ordered PtGe₀.₂₅Si₀.₇₅ [#6], +0.8% strain applied along the [010] axis
functional: rSCAN
density of states within about 0.2 eV of the Fermi energy: 0.228 states/eV per atom

Zr2V2WRe [C2/m]
functional: PW91
density of states within about 0.2 eV of the Fermi energy: 0.810 states/eV per atom

face-centered cubic Ni
functional: DFT (PBE)
density of states within about 0.2 eV of the Fermi energy: 1.613 states/eV per atom
avg. Fermi velocity v_F: 2.903 10⁵ m/s
spin polarisation of the electronic states near the Fermi level: -79.36 %
maximum spin magnetic moment on a single atom: 0.615 Bohr magnetons
experiment: ordered moment = 0.6 μB (fcc, for Ni, 0 K, neutron diffraction)

PtHg2 [P4/mmm], +3% uniaxial strain along [110]
functional: WC
density of states within about 0.2 eV of the Fermi energy: 0.339 states/eV per atom

Ga₂InAsSb₂ [#156]
functional: DFT (PBEsol)
density of states within about 0.2 eV of the Fermi energy: 0.075 states/eV per atom

Sn2C3 [R-3m]
functional: r2SCAN meta-GGA
density of states within about 0.2 eV of the Fermi energy: 0.230 states/eV per atom

SnCdPbTe₄ [#160], -3% strain applied along the [0001] axis
functional: rev-vdW-DF2
density of states within about 0.2 eV of the Fermi energy: 0.572 states/eV per atom

dhcp Al [P63/mmc]
functional: optB88-vdW
density of states within about 0.2 eV of the Fermi energy: 0.409 states/eV per atom